First-principles data

r2SCAN meta-GGA gives Bi₂Sb₂S₃Te₂Se in Cm, monoclinic (remark: doubtful: it includes the strain energy of another functional's geometry) an energy of mixing from Bi2Sb2S3Te3 and Bi2Sb2S3Se3 in the Cm structure of -2.849 meV/atom.